c-Zr3N4 by DFT (r2SCAN) → formation energy from the elements -1.75 eV per atom
Zr2InN [R-3m, rhombohedral] by DFT (r2SCAN) → formation energy from the elements -1.19 eV per atom
HfCu2 [I4/mmm, tetragonal] by DFT (r2SCAN) → formation energy from the elements -0.12 eV per atom
Mo4Si2CN [P-3m1, trigonal] by DFT (LDA) → formation energy from the elements -0.28 eV per atom
La2Ru3Co [R-3m, rhombohedral] by DFT (r2SCAN) → formation energy from the elements -0.11 eV per atom
Hg3ZnSeTe3 [Pmm2, orthorhombic] by r2SCAN+SOC → formation energy from the elements -0.32 eV per atom
CoGe2 [Fm-3m] by BLYP (remark: doubtful: it includes the strain energy of another functional's geometry) → formation energy from the elements 0.10 eV per atom
Ga4B2As3Sb3 [P3m1, trigonal] by PET-OMat-S (machine-learned potential) → formation energy from the elements 0.18 eV per atom
Sc2MnNi2Sn [P-3m1, trigonal] by DFT (r2SCAN) → formation energy from the elements -0.44 eV per atom
TiMoSi [P-62m, hexagonal] by DFT (r2SCAN) → formation energy from the elements -0.61 eV per atom
Mo6Sn2O [Fm-3m, cubic] by DFT (r2SCAN) → formation energy from the elements -0.05 eV per atom
NiSiP [F-43m] by r2SCAN-L → formation energy from the elements -0.05 eV per atom
CaHg2Cd2S5 [Imm2, orthorhombic] by DFT (r2SCAN) → formation energy from the elements -0.84 eV per atom
Ti4Mo3Ir [Pmmm] by AM05 → formation energy from the elements -0.33 eV per atom
TiAu2Al [Fm-3m] by DFT (r2SCAN) → formation energy from the elements -0.47 eV per atom
CaBi2S4 [R-3m] by r2SCAN+rVV10+SOC → formation energy from the elements -0.97 eV per atom